According to r2SCAN, Tl8HfMo6O24 in C2/m has a net moment of 0.00 μB per atom.

At the r²SCAN+U+rVV10 level, Ti3Ge7WTcF32 in Cm (remark: the magnetic order is undecided) shows a net moment of 0.07 μB per atom.

At the r2SCAN level, MnCu5Sn2 in Amm2 shows a net moment of 0.00 μB per atom.

According to r2SCAN, Y2SnTe in R-3m has a net moment of 0.00 μB per atom.

According to r²SCAN+rVV10, PtPbBi in F-43m has a net moment of 0.00 μB per atom.

According to r²SCAN+rVV10, Tl2Zr8N7 in P-3m1 has a net moment of 0.00 μB per atom.

At the r2SCAN level, Sm2Th2UO10 in R-3m (remark: 4f moments left out) shows a net moment of 0.00 μB per atom.

According to r²SCANh, Ag15InGaP15N32 in I-4 has a net moment of 0.00 μB per atom.

At the r2SCAN level, Ca3Pt in P63/mmc shows a net moment of 0.00 μB per atom.

According to r2SCAN, MgRu2ZnSi2 in P-4m2 has a net moment of 0.00 μB per atom.

According to r²SCAN+rVV10, Ag2CdSiTeSe3 in Cm has a net moment of 0.00 μB per atom.

According to r2SCAN, Mo3Si4 in I4/mmm has a net moment of 0.00 μB per atom.

According to r²SCAN+rVV10, Zn8B12O25 in Cm has a net moment of 0.00 μB per atom.

According to r²SCAN+rVV10, sphalerite-type CdSe has a net moment of 0.00 μB per atom.

At the r2SCAN level, MoPoO5 in P-1 shows a net moment of 0.00 μB per atom.

According to r2SCAN, Mn5Ir4B24 in P2/m (remark: the magnetic order is undecided) has a net moment of 0.02 μB per atom.

At the r2SCAN level, Zr3Tl2B4 in R-3m shows a net moment of 0.00 μB per atom.

At the r²SCAN+rVV10 level, K4O(SO4) in Cmc21 shows a net moment of 0.00 μB per atom.

According to r2SCAN, TiCoGe2 in Pbam (remark: the magnetic order is undecided) has a net moment of 0.00 μB per atom.

At the r²SCAN+rVV10 level, NaSi2(AsO4)3 in R-3 shows a net moment of 0.00 μB per atom.

According to r²SCAN+rVV10, Li3SiTe3 in C2/m has a net moment of 0.00 μB per atom.

According to r2SCAN, Cu5Hg2BeGe2Te10 in I-42m has a net moment of 0.00 μB per atom.

According to r2SCAN, Y4O5Se in P-3m1 has a net moment of 0.00 μB per atom.

According to r²SCAN+D4, LiBiO2(OH)2 in Pm has a net moment of 0.00 μB per atom.

According to r²SCAN+rVV10, Cs6YSb3 in P21/m has a net moment of 0.00 μB per atom.

At the r2SCAN level, Ca2Tl3InN in R3m shows a net moment of 0.00 μB per atom.

At the HSE06 level, Li3CuS2 in I-42d shows a net moment of 0.00 μB per atom.

According to r²SCAN+rVV10, Zn9P2Se6 in Imm2 has a net moment of 0.00 μB per atom.

According to r2SCAN, GdMg15PSe15 in I4mm (remark: the magnetic order is undecided) has a net moment of 0.03 μB per atom.

According to r2SCAN, CaTi6VN8 in Fm-3m has a net moment of 0.00 μB per atom.

At the r2SCAN level, Nb2SnC in P-3m1 shows a net moment of 0.00 μB per atom.

According to HSE06, Si35C37 in P3m1 has a net moment of 0.00 μB per atom.